Calculated properties

[RPBE on rescaled r²SCAN geometries] cubic Mo (space group Im-3m, No. 229), substitutional-interstitial Ru-N pair (Ru on the Mo site), 108-site cell, d_pair = 2.17 Å, 4 host neighbors in common, CN(N–Mo) = 5 (remark: not checked against measurements; the interaction reaches far, so further shells and periodic images may matter): Eb (positive if bound) = -0.104 eV
[LAK on r²SCAN geometries] amorphous Ga-Zn oxide (Ga:Zn = 1:5), Zn atom (bonded to 4 O; 2.44 Å from the defect) at interstitial H (charge +1; as a hydroxyl; nearest metals Ga at 2.4 Å, Zn at 2.4 Å, Zn at 2.5 Å, Ga at 2.6 Å and Zn at 2.7 Å) (remark: such values missed their lab check; a learned potential made the glass): electric quadrupole interaction constant C_Q(⁶⁷Zn) = -28.2 MHz
[PBEsol on HSE06 geometries] β-Ga2O3 (space group C2/m, No. 12), Li-H pair (Li_Ga–H_i), charge 0, spin 1/2, on the Ga site with 4 O at a mean 1.84 Å, about C1 symmetry, nucleus: Ga with 4 O at 1.82 to 1.86 Å, 3.3 Å from the atom with the most spin (remark: the isotropic part lacks core polarization): ⁶⁹Ga isotropic hyperfine coupling = -22.8 MHz, ⁶⁹Ga anisotropic hyperfine parameter b (A∥ = a + 2b) = 0.68 MHz
[optB88-vdW//rev-vdW-DF2] SiICH3 adsorbed on Si-terminated HfSi(210) (axes b < c < a) (remark: the same calculation in rev-vdW-DF2 missed its lab check): ΔEf [CH4(g)/SiH4(g)/HI(g)/H2(g) reference] = -1.75 eV
[CCSD(T)//ωB97X-D3(BJ)] gas-phase ion-pair formation e⁻ + SeCl(NEt2) → SeCl⁻ + NEt2⁺ (rearranged) + e⁻ (remark: not checked against measurements): 0 K thermochemical limit for the reaction = 5.07 eV
[RPBE-D3//r²SCAN+rVV10] ZrCp(NMe2)3 adsorbed on bare β-Si3N4(0001), molecularly adsorbed at 0.67 per nm² (remark: not checked against measurements; partly dissociated, with a bond stretched by over 18%; the surface is metastable, as it has a lower form): Ead (negative values indicate attraction to the surface) = -6.73 eV
[r²SCAN] amorphous form of In2O3, O atom (bonded to 3 In at 2.05 to 2.08 Å), melt-quench model no. 5, without defects (remark: such values missed their lab check; a learned potential made the glass): ¹⁷O QCC (C_Q) = 4.99 MHz, quadrupole asymmetry parameter η = 0.51
[r²SCAN] baddeleyite-type HfO2, C-Sr pair (C_O–Sr_Hf), most stable geometry for each charge state (remark: not checked against measurements): relaxation volume at charge -1, Fermi level at the top of the valence band = 17.8 Å³, trace of the relaxation volume tensor for q = -1, EF at the CBM = 16.9 Å³
[r²SCAN] single interstitial In atom in a-In2O3, q = +3, average of the lowest-energy sites of the cells (remark: this method missed its lab check; a learned potential made the glass): minimum interatomic distance to In = 2.04 Å
[r²SCAN+rVV10] H-covered Co(0001) at a coverage of 9.5 H atoms/nm², starting from the clean surface, removal of one surface atom as Co(g), 0.63 nm^2 surface supercell (remark: not checked against measurements; an upper bound): E_removal (easiest site found, any ligands from the surface) = 6.42 eV
[harmonic transition-state theory on rev-vdW-DF2] the reaction Rh(CH2CHCH2)(CO)2* → Rh(CO)2* + CH2CHCH2* on Rh(211) precovered with 7.5 O per nm², 1.07 nm² cell (remark: this method missed its lab check on clean surfaces' barriers; the layer rearranges into a higher form than its reference, and a lower one may exist; may be too fast, as any rise to the separated fragments isn't counted): log10 of the forward rate constant in s⁻¹ at 200 °C = 10.4, log10 of the forward rate constant in s⁻¹ at 300 °C = 11.0, log10 of the forward rate constant in s⁻¹ at 400 °C = 11.4, decadic logarithm of the reactive sticking coefficient at 300 °C in the absence of blocking by the layer = 0.0
[PBE0-D3(BJ)/SMD//B3LYP-D4] Si–O bond cleavage in SiF3-OSiH3 (a cluster model of SiO2) by HF2⁻ in aqueous solution, 2 additional explicit water molecules, 1 M etchant, associative pathway, not the lowest path found (remark: this method missed its lab check; rough, as a constrained structure stands in for a saddle): Gibbs energy of activation at 25 °C taken as the largest increase from the reactants or any preceding minimum = 32.9 kJ mol⁻¹
[a mean-field microkinetic model on rev-vdW-DF2 (worse than guessing on published processes)] thermal ALD of Ni on Ni(111) using Ni(EtCp)2 followed by CH3CH(CH3)OH, doses: 10 Pa for 2 s then 100 Pa for 10 s, with 5 s purges (remark: this model missed its lab check; may miss an oxide, with no Hubbard U; the model has no sink for the precursor's carbon, so any that stays limits growth; no growth of Ni, with solid C favoured; that may be false, as this functional puts deposition too far uphill): net per-cycle Ni growth at 100 °C = 0.00 atoms/nm², net per-cycle Ni growth at 200 °C = 0.00 atoms/nm², net per-cycle Ni growth at 300 °C = 0.00 atoms/nm², net per-cycle Ni growth at 400 °C = 0.00 atoms/nm²
[transition-state theory on r²SCAN+rVV10] amorphous SnO2, reaction Sn-O + CH3OH → Sn-OCH3 + H-O of one molecule with one Sn-O bond, at one 1.92 Å bond picked for a low transition state, with the attacked Sn bonded to 6 O, and the leaving O to 2 Sn at an angle of 140° to the bond (remark: not checked against measurements; a learned potential made the glass; other bonds change too; the search is unsure in glasses with a metal; includes the molecule's move from another atom, where it may react more easily; rough, as the saddle's unstable mode wasn't resolved; the attacked bond doesn't fully break; no tunnelling or back reaction): log10 rate coefficient (s⁻¹, molecule already at the bond, 400 °C) = 8.0, log10 rate coefficient (s⁻¹, molecule already at the bond, 900 °C) = 10.1
[RPBE on rescaled rev-vdW-DF2 geometries] inward diffusion of B at the TiN(100) surface, B at 1.4 at./nm², from its strongest binding site on the surface to its strongest within 2.15 Å below it (remark: not checked against measurements; magnetic, but relaxed without spin; the highest saddle may be that of a move along the surface; the saddle leads to a state with a displaced host atom): overall activation barrier Ea (not ZPE-corrected) = 2.38 eV
[r²SCAN-D4//ωB97X-D3(BJ)] the reactant complex of the gas-phase ligand exchange Rh(CH3)2Cl + Al(CH3)3 → Rh(CH3)3 + Al(CH3)2Cl, singlet (remark: not checked against measurements): H_rel (298 K, separated reactants as zero) = -112.7 kJ mol⁻¹
[r²SCAN ΔSCF on r²SCAN+rVV10 geometries] fluorinated wurtzite ZnO(10-10), with 11.9 F per nm², F atom (bonded to 2 Zn of the surface; one of 3 alike) of reacted NF3 (split into NO (with O from the slab, with no bond to the surface) and 3 × F (on Zn)), coverage 0.75 per nm² (remark: not checked against measurements; the surface is metastable, as it has a lower form; other products may be lower): chemical shift ΔEb of the fluorine 1s binding energy relative to fluorine bonded to nitrogen in NF3 vapour = -3.39 eV, initial-state contribution to the F 1s core-level shift relative to F bonded to N in gas-phase NF3 = -1.42 eV, F 1s core-level shift minus its initial-state part, relative to F bonded to N in gas-phase NF3 = -1.97 eV
[r²SCAN on r²SCAN+rVV10 geometries] unsupported (001) nanosheet comprising 6 cationic layers of orthorhombic Pca21-Hf0.5Zr0.5O2, c is the polar axis, cation planes alternate between Hf and Zr, added ion pairs (H⁺ on the negative surface, OH⁻ on the positive), 3 per 1×2 cell of 53 Å² (remark: not checked against measurements; includes the effect of the field from its faces' net charge; rough, as the bare film leaves this phase): reaction energy relative to the bare film per pair of charges added to the surfaces, with uptake of H2O (negative if favorable) = -1.462 eV
[PBEsol ΔSCF on r²SCAN+rVV10 geometries] H-covered Ru(0001) (θ = 1 ML, fcc sites), N atom (in C16H40N4Ta, which has no bond to the surface; bonded to H, 2 C and Ta) of reacted Ta(NtBu)(NEt2)3 (turned into C16H40N4Ta (with H from the slab, with no bond to the surface)), at a coverage of 0.63/nm² (remark: not checked against measurements; other products may be lower; the hole is probably overscreened in this small cell): core-level N 1s binding-energy shift (relative to N bonded to 2 C and Ta in gaseous Ta(NtBu)(NEt2)3, after adding the adsorbate-free surface's work function) = 2.81 eV
[optB88-vdW//rev-vdW-DF2] CH4 adsorbed on Al/Ru-terminated RuAl(110) (remark: the same calculation in rev-vdW-DF2 missed its lab check): adsorption energy, with more negative values meaning stronger binding = -0.22 eV
[ωB97X-D3(BJ)] pre-reactive complex of the abstraction PtCl2(CO)2 + GeH3 → PtCl(CO)2 + GeH3Cl in the gas phase, spin-1/2 state: length of the Pt–Cl bond that is cleaved in the reaction = 2.30 Å, Mayer bond order of the Pt–Cl bond broken in the reaction = 0.77, r_Ge–Cl (bond formed during the reaction) = 3.13 Å, Ge–Cl Mayer BO (bond made in the reaction) = 0.11
[r²SCAN] trigonal Ni2Al3 (space group P-3m1, No. 164), (10-10) face, D513 structure, 17.3 Å slab, relaxed in the 1×1 cell, cut between atomic planes 1.16 Å apart, with Al outermost on one side and Ni and Al on the other: vacuum work function (on the side cut with Al outermost) = 3.96 eV, vacuum work function (on the side cut with Ni and Al outermost) = 4.38 eV
[RPBE//r²SCAN+rVV10] clean MgO(100) surface, etch step *Mg + *OH + HBr(g) → *Mg-Br + H2O(g) (HBr turning OH into H2O; once the site has reacted with 1 HBr), supercell cross-section 1.41 nm² (remark: not checked against measurements; includes a rearrangement after desorption): desorption energy of the gas-phase product = -0.16 eV
[r²SCAN] cubic IrAl (space group Pm-3m, No. 221), Rh replacing Al (Rh_Al) (remark: not checked against measurements; the ideal crystal is unstable in this method; may not be converged with the cell's size): dissolution energy of Rh with elemental bulk Rh and Al as reference states = 2.91 eV